First-principles data

- AuAl5Te8 [P-42m, No. 111]: r2SCAN refractive indices for light polarised (across c) 2.815, refractive indices for light polarised (along c) 2.876
- Bi3ScO7 [C2221, No. 20]: r2SCAN + SOC (remark: The undoped crystal's own electrons and holes change the coefficient by 10 μV/K or more up to 10²⁰ per cm³ at 300 K, up to 10²¹ at 600 K and up to 10²¹ at 900 K, and the second set's often at heavier doping and lower temperature too. Those values, of which some even have their sign reversed, hang on the overlap, and on giving electrons and holes the same relaxation time. r2SCAN can close a real gap. HSE06 gives these bands a gap of 0.12 eV) undoped conductivity over relaxation time (300 K) 5.6 ×10¹⁸ per Ω m s, undoped conductivity over relaxation time (600 K) 10 ×10¹⁸ per Ω m s, undoped conductivity over relaxation time (900 K) 15 ×10¹⁸ per Ω m s
- CaScAlSiO6 [P21/c], at 300 K: r2SCAN lattice thermal conductivity 5.4 W/(m K), isotopically pure lattice thermal conductivity 5.5 W/(m K), lattice thermal conductivity in 100 nm grains 4.2 W/(m K), lattice thermal diffusivity 2.2 mm²/s, isochoric heat capacity 2.43 MJ/(m³ K), heat capacity weighted anharmonic linewidth percent of frequency 1.5
- barium hexathiohypodiphosphate [P21/c, No. 14], p-type conduction: HSE06 + SOC Seebeck coefficient at 900 K (doping 1e+18 per cm³) 805 μV/K, Seebeck coefficient at 900 K (doping 1e+19 per cm³) 606 μV/K, Seebeck coefficient at 900 K (doping 1e+20 per cm³) 408 μV/K, Seebeck coefficient at 900 K (doping 1e+21 per cm³) 211 μV/K
- cubic potassium hexabromoplatinate(IV) [Fm-3m, No. 225], p-type conduction: HSE06 + SOC Seebeck coefficient at 900 K (doping 1e+18 per cm³) 775 μV/K, Seebeck coefficient at 900 K (doping 1e+19 per cm³) 577 μV/K, Seebeck coefficient at 900 K (doping 1e+20 per cm³) 379 μV/K, Seebeck coefficient at 900 K (doping 1e+21 per cm³) 185 μV/K
- Sn5O6 [P21/c, No. 14], p-type conduction: r2SCAN + SOC Seebeck coefficient at 300 K (doping 1e+18 per cm³) 579 μV/K, Seebeck coefficient at 300 K (doping 1e+19 per cm³) 382 μV/K, Seebeck coefficient at 300 K (doping 1e+20 per cm³) 201 μV/K, Seebeck coefficient at 300 K (doping 1e+21 per cm³) 60 μV/K
- PdP2S6 [C2, No. 5]: r2SCAN and r2SCAN+rVV10 largest Pockels coefficient 4.66 pm/V, largest n3r 226 pm/V, largest n3r over the permittivity along the field 15.4 pm/V
- BaMgPF [P4/nmm, No. 129]: r2SCAN isochoric specific heat at 298 K 0.431 J/(g K)
- LaCuO3 [Pm-3m, No. 221]: r2SCAN calculated least direct gap 0.98 eV
- SnGe3Te4 [R3m], electrons: r2SCAN + SOC (remark: The undoped crystal's own electrons and holes change the coefficient by 10 μV/K or more up to 10¹⁸ per cm³ at 300 K, up to 10¹⁹ at 600 K and up to 10²⁰ at 900 K, and the second set's often at heavier doping and lower temperature too. Those values, of which some even have their sign reversed, hang on the gap, and on giving electrons and holes the same relaxation time. r2SCAN usually makes a gap too narrow. HSE06 gives these bands a gap of 0.17 eV) highest power factor over relaxation time (300 K) 17 ×10¹⁰ W/(m K² s), highest power factor over relaxation time (600 K) 63 ×10¹⁰ W/(m K² s), highest power factor over relaxation time (900 K) 130 ×10¹⁰ W/(m K² s)
- PrSc3(BO3)4 [C2/c]: r2SCAN rms displacement along one axis at 0 K (Pr) 0.036 Å, rms displacement along one axis at 0 K (Sc) 0.041 Å, rms displacement along one axis at 0 K (B) 0.052 Å, rms displacement along one axis at 0 K (O) 0.058 Å
- Ba2CdB6O12 [R-3, No. 148]: r2SCAN formation energy -2.70 eV/atom
- ordered Mg0.2Zn0.8Se [P3m1, No. 156], T = 300 K: r2SCAN lattice thermal conductivity within one 100 nm grain (a) 7.3 W/(m K), lattice thermal conductivity within one 100 nm grain (b) 7.3 W/(m K), lattice thermal conductivity within one 100 nm grain (c) 3.8 W/(m K)
- LiGeBO4 [I-4, No. 82]: r2SCAN elastic constant (C11) 176 GPa, elastic constant (C12) 37.0 GPa, elastic constant (C13) 76.2 GPa, elastic constant (C33) 154 GPa, elastic constant (C44) 79.1 GPa, elastic constant (C66) 66.0 GPa
- AgCd2InS4 [Cm, No. 8], T = 300 K: r2SCAN+rVV10 lattice thermal conductivity within one 100 nm grain (a) 0.79 W/(m K), lattice thermal conductivity within one 100 nm grain (b) 1.3 W/(m K), lattice thermal conductivity within one 100 nm grain (c) 0.77 W/(m K)
- Sm(OH)2Cl [Pnma]: r2SCAN rms displacement at 298 K (H, a) 0.130 Å, rms displacement at 298 K (H, b) 0.188 Å, rms displacement at 298 K (H, c) 0.171 Å, rms displacement at 298 K (Cl, a) 0.109 Å, rms displacement at 298 K (Cl, b) 0.104 Å, rms displacement at 298 K (Cl, c) 0.128 Å
- Ag2In2SiSe6 [Cc, No. 9]: r2SCAN + SOC (remark: The undoped crystal's own electrons and holes change the coefficient by 10 μV/K or more up to 10¹⁸ per cm³ at 900 K, and the second set's often at heavier doping and lower temperature too. Those values hang on the gap, and on giving electrons and holes the same relaxation time. r2SCAN usually makes a gap too narrow. HSE06 gives these bands a gap of 1.41 eV) undoped conductivity over relaxation time (600 K) 0.00086 ×10¹⁸ per Ω m s, undoped conductivity over relaxation time (900 K) 0.029 ×10¹⁸ per Ω m s
- Cs2KCoCl6 [Immm]: r2SCAN+U+rVV10 highest phonon frequency 313 cm-1, highest longitudinal phonon frequency at gamma 313 cm-1, mean phonon frequency 129 cm-1, Debye temperature of the mean phonon frequency 247 K, widest phonon gap 23 cm-1, zero point energy 24.0 meV/atom
- SrCu2O4 [I41/a, No. 88]: r2SCAN (remark: without LO-TO splitting) highest zone-center phonon 678 cm-1
- SiP2O7 [P21/c], electrons: HSE06 + SOC Seebeck coefficient at 600 K (doping 1e+18 per cm³) -493 μV/K, Seebeck coefficient at 600 K (doping 1e+19 per cm³) -297 μV/K, Seebeck coefficient at 600 K (doping 1e+20 per cm³) -124 μV/K
- BST50 [I4mm, No. 107]: r2SCAN Frohlich binding (hole) 246 meV, Frohlich binding (electron) 173 meV
- ullmannite-type PdSbTe: r2SCAN plasma energy 3.7 eV, root mean square Fermi speed 0.54 ×10⁶ m/s, coupling weighted logarithmic mean phonon energy 12 meV, coupling weighted root mean square phonon energy 13 meV, lambda times mean square phonon energy 61 meV², phonon energy below which half of lambda lies 11 meV
- lanthanum diphosphide [Cc, No. 9]: r2SCAN largest Pockels coefficient 2.57 pm/V, largest n3r 124 pm/V, largest n3r over the permittivity along the field 5.77 pm/V
- Hf3Cu4Si2 [P-62m, No. 189]: r2SCAN phonon energy below which half of the resistivity at 77 K lies 14 meV
- β-NaFeO2-type zinc germanium nitride: r2SCAN (remark: signs depend on the cell's orientation) Pockels coefficient (r51) 0.23 pm/V, Pockels coefficient (r42) 0.18 pm/V, Pockels coefficient (r33) -0.13 pm/V, Pockels coefficient (r23) -0.03 pm/V, Pockels coefficient (r13) -0.02 pm/V
- LiScPdGe [F-43m]: r2SCAN vibrational free energy (50 K) 39 meV/atom, vibrational free energy (100 K) 37 meV/atom, vibrational free energy (200 K) 21 meV/atom, vibrational free energy (298 K) -4 meV/atom, vibrational free energy (600 K) -123 meV/atom, vibrational free energy (1000 K) -339 meV/atom
- calcium chromate [I41/amd, No. 141], n-type carriers: HSE06 + SOC Seebeck coefficient at 900 K (doping 1e+18 per cm³) -679 μV/K, Seebeck coefficient at 900 K (doping 1e+19 per cm³) -481 μV/K, Seebeck coefficient at 900 K (doping 1e+20 per cm³) -287 μV/K, Seebeck coefficient at 900 K (doping 1e+21 per cm³) -119 μV/K
- CaMg2Au [Cmcm]: r2SCAN (remark: without LO-TO splitting) highest zone-center phonon 251 cm-1
- SrPdVO5 [P-1, No. 2], T = 600 K: r2SCAN median free path (heat carriers) 9.7 nm, median speed (heat carriers) 2.8 km/s, median lifetime (heat carriers) 3.2 ps
- BaLu2O4 [Pnma, No. 62], T = 300 K: r2SCAN median free path (heat carriers) 41 nm, median speed (heat carriers) 2.5 km/s, median lifetime (heat carriers) 15 ps
- KAl(BH4)4 [Fddd, No. 70]: r2SCAN electronic permittivity 2.35, refractive index 1.53, birefringence 0.070, reflectance below the gap 0.044, electronic polarisability 16.0 Å³ per formula unit, highest polar longitudinal frequency 2581 cm-1
- defect chalcopyrite ZnGa2Te4 [I-4]: r2SCAN+rVV10 mean phonon frequency (Zn) 137 cm-1, mean phonon frequency (Ga) 163 cm-1, mean phonon frequency (Te) 109 cm-1